Ni on Sr's site in Aurivillius-phase SrBi2Ta2O9 (Cmc21) was studied in HSE (remark: this charge state isn't settled), where its d$_{NN}$(Ni–O) at q = +1 equals 1.89 Å, its displacement of Ni from the lattice site in charge state +1 equals 1.14 Å, its d$_{NN}$(Ni–O) at q = 0 equals 2.00 Å, its displacement of Ni from the lattice site in charge state 0 equals 0.85 Å, its d$_{NN}$(Ni–O) at q = -1 equals 1.96 Å and its displacement of Ni from the lattice site in charge state -1 equals 1.33 Å.